Crystal	Space group	System	Functional	Result	experiment
alpha-quartz SiO2	P3121	(0001) surface, 12.9 Å film	DFT (PBE)	electron affinity 4.69 eV	SiO2 (amorphous): electron affinity 0.9 eV (298 K)
Sr₂TiPbO₆	P4mm	-	SevenNet-0 (machine-learned potential)	elastic constant C44 42.89 GPa; highest zone-centre vibration of the computed cell 717.2 cm⁻¹; Poisson's ratio (Hill average) 0.273; longitudinal speed of sound in a polycrystal 4.813 km/s; transverse speed of sound in a polycrystal 2.688 km/s; elastic Debye temperature 365.6 K	-